Calculated properties

PBE run on Sn2GeTe3 in P-3m1, -1% uniaxial strain along [0001] (remark: doubtful: the gap is so narrow that the bands may be crossed or inverted) finished: computed VBM–CBM gap = 0.12 eV
PBEsol run on Ba2ZrSnO6 in P4/mmm, -1% uniaxial strain along [001] finished: a-axis lattice constant = 4.184 Å, lattice constant c = 8.196 Å, calculated density = 6.719 g/cc, average nearest-neighbor distance ⟨dNN⟩ = 2.235 Å, shortest center-to-vertex distance in the Zr coordination polyhedron = 2.068 Å, longest Zr bond length in the first coordination shell = 2.092 Å
PBE+D3(BJ) run on TeF4 (tellurium tetrafluoride) in P212121, +1.5% shear strain between [001] and [010] finished: directional harmonic mean hole mass ⟨1/mh*⟩⁻¹ = 0.686 m_e, strain-induced change in total energy = 0.206 meV per atom, shear stress τ = 0.265 GPa
r²SCAN run on Co6ZnGeC2 in P4/mmm finished: density of electronic states g(E) within roughly 0.2 eV on either side of the Fermi level = 0.599 states/eV per atom
r²SCAN run on Rb3MnCu2F9 in P4/mmm finished: net spin moment = 0.20 μB per atom
MACE-MPA-0+D3(BJ) (machine-learned potential) run on ordered In0.75Ga0.25Sb in Pm (remark: without LO-TO splitting) finished: highest optical phonon frequency at Γ = 203 1/cm
PBEsol run on ordered Ge2.5Si0.5N4 in I-4 (remark: doubtful) finished: directional harmonic mean hole mass ⟨1/mh*⟩⁻¹ = 1.422 m_e
PBE run on Ba2Cd2BiAsF2 in P4mm, +1% biaxial strain in the (001) plane, other dimensions held finished: directional harmonic mean hole mass ⟨1/mh*⟩⁻¹ = 0.244 m_e, strain-induced change in total energy = 1.605 meV per atom, average of the two in-plane principal stresses (tension taken as positive) = 0.974 GPa